DFT results

[r2SCAN] Sc5Ru4In in P4/mmm: volume per atom = 17.5 Å³ per atom